With hybrid DFT (HSE06), we obtain for a (010) film of AuSn4 (about 12 Å thick, with Ge for the outermost Sn) (remark: doubtful) an electronic density of states near the Fermi level (within about 0.2 eV) of 0.410 states/eV per atom.

With DFT (r2SCAN), we obtain for Ru2CoNi [R-3m] (remark: doubtful) an electronic density of states near the Fermi level (within about 0.2 eV) of 1.031 states/eV per atom, an avg. Fermi velocity vF of 3.949 10⁵ m/s, a spin polarization ratio near the Fermi energy of 0.67 % and a max. atomic spin moment ms of 1.925 μ_B.

With DFT-PBEsol, we obtain for wolframite-type FeWO₄ (001) (4.9 Å film) an electronic density of states near the Fermi level (within about 0.2 eV) of 0.502 states/eV per atom, a spin polarization ratio near the Fermi energy of -100 % and a max. atomic spin moment ms of 3.245 μ_B.

Calculations on the (100) surface of PdAg3 [Pmmn] (9.3 Å film) with BLYP yield an electronic density of states near the Fermi level (within about 0.2 eV) of 0.319 states/eV per atom.

Calculations on cubic TiV₂Ru (110) [F4̄3m] (6.4 Å film) with r2SCAN+SOC yield an electronic density of states near the Fermi level (within about 0.2 eV) of 1.357 states/eV per atom.

With DFT-PBEsol, we obtain for monoclinic Ag₃Cu₄ (010) [Cm] (4.1 Å film) an electronic density of states near the Fermi level (within about 0.2 eV) of 0.318 states/eV per atom.

With TM, we obtain for a (100) film of PdPb2 (about 14 Å thick, with Sn for the outermost Pb) (remark: doubtful) an electronic density of states near the Fermi level (within about 0.2 eV) of 0.578 states/eV per atom.

With hybrid DFT (HSE06), we obtain for a (100) film of WB (about 10 Å thick, with V for the outermost W) an electronic density of states near the Fermi level (within about 0.2 eV) of 0.338 states/eV per atom, a spin polarization ratio near the Fermi energy of -3.72 % and a max. atomic spin moment ms of 1.382 μ_B.

With HSE06+D3(BJ), we obtain for an ultrathin sheet of monoclinic TaPtS₂Se₂ [Cm] (3 layers) an electronic density of states near the Fermi level (within about 0.2 eV) of 0.490 states/eV per atom.

Calculations on the (110) surface of HfIrSn [F-43m] (4.5 Å film) with optB88-vdW yield an electronic density of states near the Fermi level (within about 0.2 eV) of 1.391 states/eV per atom.

With HSEsol, we obtain for hexagonal Ti₄SiC₂S (112̄0) [P6̄m2] (4.6 Å film) an electronic density of states near the Fermi level (within about 0.2 eV) of 0.233 states/eV per atom.

Calculations on an ultrathin sheet of rhombohedral Sc₂PTe₂ [R3̄m] (1 layer) with r2SCAN+SOC yield an electronic density of states near the Fermi level (within about 0.2 eV) of 0.460 states/eV per atom.

With hybrid DFT (HSE06), we obtain for a slab cut parallel to the (110) plane of ZrTaC (about 9 Å thick (on the ordered crystal's own axes), with Ge for the outermost C) an electronic density of states near the Fermi level (within about 0.2 eV) of 0.511 states/eV per atom.

With MVS, we obtain for tetragonal PtCu₃ (100) [I4/mmm] (7.4 Å film) an electronic density of states near the Fermi level (within about 0.2 eV) of 0.329 states/eV per atom.

Calculations on the (110) surface of CaYCu2Ga4 [Amm2] (8.9 Å film) with HSEsol (remark: doubtful) yield an electronic density of states near the Fermi level (within about 0.2 eV) of 0.285 states/eV per atom.

Calculations on hexagonal Hf₃AuCu₂Zn₃ [P6̄2m] with DFT (LDA) yield an electronic density of states near the Fermi level (within about 0.2 eV) of 0.668 states/eV per atom.

Calculations on hexagonal YCuZn [P6̄2m] with hybrid DFT (HSE06) yield an electronic density of states near the Fermi level (within about 0.2 eV) of 0.540 states/eV per atom.

With BEEF-vdW, we obtain for the (10-10) surface of Y6MoSb2 [P-62m] (21.0 Å film) an electronic density of states near the Fermi level (within about 0.2 eV) of 0.824 states/eV per atom.

Calculations on the (10-11) surface of Ti7Cr6 [R-3m] (4.1 Å film) with DFT (r2SCAN) yield an electronic density of states near the Fermi level (within about 0.2 eV) of 1.478 states/eV per atom.

Calculations on a slab cut parallel to the (010) plane of Y₂CuTe (about 11 Å thick (on the ordered crystal's own axes)) with PBEsol+SOC yield an electronic density of states near the Fermi level (within about 0.2 eV) of 0.752 states/eV per atom.

Calculations on tetragonal Pt₄Si (100) [P4/nmm] (7.9 Å film) with DFT-PBEsol (remark: doubtful) yield an electronic density of states near the Fermi level (within about 0.2 eV) of 0.751 states/eV per atom.

With DFT-PBEsol, we obtain for the (100) surface of Sr2Pt4Si3 [I-4m2] (6.2 Å film) an electronic density of states near the Fermi level (within about 0.2 eV) of 0.624 states/eV per atom.

Calculations on orthorhombic LaAuInGa₂ (100) [Imm2] (6.5 Å film) with DFT-PBEsol yield an electronic density of states near the Fermi level (within about 0.2 eV) of 0.626 states/eV per atom.

Calculations on a slab cut parallel to the (010) plane of BaAg (about 10 Å thick, with Cu for the outermost Ag) with DFT-PBEsol yield an electronic density of states near the Fermi level (within about 0.2 eV) of 0.722 states/eV per atom.

Calculations on tetragonal MgZr₄Zn (110) [P4/mmm] (8.9 Å film) with hybrid DFT (HSE06) yield an electronic density of states near the Fermi level (within about 0.2 eV) of 0.928 states/eV per atom.

Calculations on tetragonal Sc₄SbTe₃ (100) [I4/mmm] (8.7 Å film) with HISS yield an electronic density of states near the Fermi level (within about 0.2 eV) of 0.462 states/eV per atom.

Calculations on tetragonal Zr₄FeAg (110) [P4/mcc] (9.2 Å film) with DFT (r2SCAN) yield an electronic density of states near the Fermi level (within about 0.2 eV) of 1.005 states/eV per atom.

Calculations on rhombohedral Zr₃N₂ (0001) [R3̄c] (10.4 Å film) with optB88-vdW yield an electronic density of states near the Fermi level (within about 0.2 eV) of 0.762 states/eV per atom.

With r2SCAN+rVV10, we obtain for VWCr2 [Fm-3m] an electronic density of states near the Fermi level (within about 0.2 eV) of 0.541 states/eV per atom and an avg. Fermi velocity vF of 5.177 10⁵ m/s.

Calculations on the (100) surface of Nb2Co2In [P4/mbm] (3.5 Å film) with vdW-DF yield an electronic density of states near the Fermi level (within about 0.2 eV) of 1.783 states/eV per atom, a spin polarization ratio near the Fermi energy of 1.36 % and a max. atomic spin moment ms of 1.208 μ_B.

Calculations on hexagonal NiNbP₂ (112̄0) [P6₃/mmc] (8.4 Å film) with vdW-DF2 yield an electronic density of states near the Fermi level (within about 0.2 eV) of 0.456 states/eV per atom.

With DFT-PBEsol, we obtain for tetragonal CuGa₂Te₄ [I4̄2m] an electronic density of states near the Fermi level (within about 0.2 eV) of 0.457 states/eV per atom.